First-principles data

amorphous Ta₂O₅ network, one Ne atom, at one cell's bottleneck, in a ring of 5 Ta and 5 O atoms, centred 1.5 Å from the nearest atom of the undisturbed glass, closest contact Ne to O 2.29 Å, at the transition state by r²SCAN+rVV10 (remark: a learned potential made the glass; the top is approximate, as no saddle converged) => Bader effective charge of neon -0.05 e, largest single-atom displacement of the glass network 0.90 Å, glass strain energy 0.53 eV
amorphous HfAl₂O₅ network, one Ne atom, at one cell's lowest site, centred 2.37 Å from the nearest atom of the undisturbed glass, closest contact Ne to O 2.45 Å, at rest by r²SCAN+rVV10 (remark: a learned potential made the glass) => Bader effective charge of neon -0.06 e, largest single-atom displacement of the glass network 0.15 Å, glass strain energy 0.08 eV
amorphous Sc₂O₃ network, one Ne atom, at one cell's lowest site, centred 2.21 Å from the nearest atom of the undisturbed glass, closest contact Ne to Sc 2.28 Å, at rest by r²SCAN+rVV10 (remark: a learned potential made the glass) => Bader effective charge of neon -0.06 e, largest single-atom displacement of the glass network 0.15 Å, glass strain energy 0.19 eV
amorphous GeSe₂ network, one Ne atom, at one cell's lowest site, centred 3.36 Å from the nearest atom of the undisturbed glass, closest contact Ne to Se 3.37 Å, at rest by r²SCAN+rVV10 (remark: a learned potential made the glass) => Bader effective charge of neon -0.03 e, largest single-atom displacement of the glass network 0.03 Å, glass strain energy 0.00 eV